DFT results

Mg₃AgZn₈ (P3m1, No. 156) by r2SCAN → real part ε1 of the complex permittivity for 633 nm light -25, ε″(633 nm) 42
Hf₂PdAl₈ (P4/mmm, No. 123) by r2SCAN → real part ε1 of the complex permittivity for 633 nm light -0.56, ε″(633 nm) 18
Ba₃Au₃As₂ (Cmcm, No. 63) by r²SCAN+rVV10 → real part ε1 of the complex permittivity for 633 nm light 8.7, ε″(633 nm) 13
Sr2Mg3Ag2 (C2/m) by r2SCAN → real part ε1 of the complex permittivity for 633 nm light -12, ε″(633 nm) 11
YNiRuGa₂ (I4̄m2, No. 119) by r2SCAN → real part ε1 of the complex permittivity for 633 nm light -5.2, ε″(633 nm) 18
hR24-tungsten triboride (R3̄m, No. 166) by r2SCAN → real part ε1 of the complex permittivity for 633 nm light 13, ε″(633 nm) 12
La₂Rh₃PdGe₄ (P4̄m2, No. 115) by r2SCAN → real part ε1 of the complex permittivity for 633 nm light -3.2, ε″(633 nm) 10
Ca₂Ni₄GeSb₃ (P4̄m2, No. 115) by r2SCAN → real part ε1 of the complex permittivity for 633 nm light -3.6, ε″(633 nm) 9.5
Y₃Mg₂AgAu₂In (Amm2, No. 38) by r2SCAN → real part ε1 of the complex permittivity for 633 nm light -5.6, ε″(633 nm) 20
LaRuPtGe₂ (P4/nmm, No. 129) by r2SCAN → real part ε1 of the complex permittivity for 633 nm light -0.32, ε″(633 nm) 19
SrMnCuAs₂ (I4̄m2, No. 119) by r2SCAN → real part ε1 of the complex permittivity for 633 nm light 6.5, ε″(633 nm) 6.0
Ti₄AuGeN₂ (P6̄m2, No. 187) by r2SCAN → real part ε1 of the complex permittivity for 633 nm light 1.2, ε″(633 nm) 19
Ni2Pt (Cmcm) by r2SCAN → real part ε1 of the complex permittivity for 633 nm light -15, ε″(633 nm) 25
VW3Mo2 (Cmmm) by r2SCAN → real part ε1 of the complex permittivity for 633 nm light -1.1, ε″(633 nm) 27
VMoCoPt (Pmmm) by r2SCAN → real part ε1 of the complex permittivity for 633 nm light -1.3, ε″(633 nm) 33
MnGaGe (I4/mmm, No. 139) by r2SCAN → real part ε1 of the complex permittivity for 633 nm light 1.6, ε″(633 nm) 18
Ti2MoZn (P4/mmm) by r2SCAN → real part ε1 of the complex permittivity for 633 nm light 5.9, ε″(633 nm) 31
Pd₃Au (Imm2, No. 44) by r2SCAN → real part ε1 of the complex permittivity for 633 nm light -9.2, ε″(633 nm) 19
MgIn (C2/m, No. 12) by r2SCAN → real part ε1 of the complex permittivity for 633 nm light -35, ε″(633 nm) 25
Ta₄NiSi (P4/mcc, No. 124) by r2SCAN → real part ε1 of the complex permittivity for 633 nm light 5.8, ε″(633 nm) 26
Pt6Ag5 (C2/m) by r2SCAN → real part ε1 of the complex permittivity for 633 nm light -13, ε″(633 nm) 20
Y₄AgS₂ (Cmcm, No. 63) by r2SCAN → real part ε1 of the complex permittivity for 633 nm light 0.20, ε″(633 nm) 7.9
CaInBi₄ (Cmcm, No. 63) by r²SCAN+rVV10 → real part ε1 of the complex permittivity for 633 nm light -20, ε″(633 nm) 14
cobalt monoboride (Pnma, No. 62) by r2SCAN → real part ε1 of the complex permittivity for 633 nm light -2.1, ε″(633 nm) 28